r²SCAN molecular dynamics run on SiGe (space group F-43m), recoiling Si atom, bonded to 4 Ge, 144-atom cell at 0 K, kicked along [-1 1 0.2], 43° from pointing at a bonded neighbour, on a line that passes 0.5 Å from the Si atom 3.9 Å ahead, one trajectory after a recoil of 11.9 eV finished: kinetic energy of the struck atom (at 3.75 fs) = 11.22 eV, kinetic energy of the struck atom (at 5.03 fs) = 10.72 eV, kinetic energy of the struck atom (at 7.69 fs) = 9.42 eV, kinetic energy of the struck atom (at 12.07 fs) = 7.39 eV, kinetic energy of the struck atom (at 16.92 fs) = 6.70 eV, kinetic energy of the struck atom (at 25.26 fs) = 6.23 eV
r²SCAN molecular dynamics run on cubic silicon (space group Fd-3m), lattice Si atom given an initial recoil energy, bonded to 4 Si, 144-atom cell at 0 K, kicked along [-0.6 1 -0.49], 18° from pointing at a bonded neighbour, on a line that passes 0.7 Å from the Si atom 2.2 Å ahead, one trajectory after a recoil of 14.3 eV finished: kinetic energy of the struck atom (at 3.43 fs) = 13.29 eV, kinetic energy of the struck atom (at 5.82 fs) = 11.04 eV, kinetic energy of the struck atom (at 8.52 fs) = 7.18 eV, kinetic energy of the struck atom (at 12.06 fs) = 3.07 eV, kinetic energy of the struck atom (at 17.61 fs) = 1.92 eV, kinetic energy of the struck atom (at 25.41 fs) = 1.30 eV